Computed values

Q: What does HSE06 on r2SCAN geometries give for an O atom (bonded to 2 In and 1 Ga; 3.30 Å from the defect) at an O vacancy (charge 0; the missing O was bonded to 2 In and 1 Ga; nearest metals In at 1.7 Å, In at 1.9 Å, Ga at 2.6 Å, Ga at 3.1 Å and Ga at 3.4 Å) in non-crystalline In–Ga–Zn oxide with [In]:[Ga]:[Zn] = 3:2:1 (remark: such values missed their lab check; a learned potential made the glass)?
A: The quadrupole coupling C_Q of ¹⁷O is 4.68 MHz.